First-principles data

Ga₂AlAsS₃ [Cm, no. 8] was studied in HSE06, where its ΔH_f equals -0.79 eV/atom.

BaPt₂Zn₂ [I4/mmm, no. 139] (at a pressure of 3 GPa) was studied in r2SCAN, where its cell volume per atom equals 20.3 Å^3/atom.

Cu₂Te₂S [C2/m, no. 12] (+1.5% (001) biaxial strain) was studied in vdW-DF-cx, where its cell volume per atom equals 22.6 Å^3/atom.

BiSb3STe5 [Pm] (-1.2% uniaxial strain along [001]) was studied in TM, where its calculated smallest direct gap equals 0.186 eV.

Within LAK, CaMgSb [I4/mmm, no. 139] (remark: doubtful: it includes the strain energy of another functional's geometry) is found to have a ΔH_f of -0.70 eV/atom.

Within PBEsol, ordered Ta₀.₅Nb₀.₅W [Pm, no. 6] is found to have a lowest zone-centre optic mode frequency (negative when imaginary) of 138.5 cm^-1, a λ_e-ph of 0.316 and an electron mean free path at 300 K of 12.68 nm.

L12-ordered Cu₃Ag was studied in PET-MAD-S 1.6 (machine-learned potential), where its polycrystalline longitudinal sound velocity equals 4.366 km s⁻¹, its transverse sound velocity v_t of the polycrystalline aggregate equals 2.173 km s⁻¹ and its Debye temperature from elastic constants equals 308.9 K.

Within PBEsol, Mo₂CrMn₃ [R-3m, no. 166] (+1% (0001) biaxial strain) is found to have a cell volume per atom of 12.3 Å^3/atom.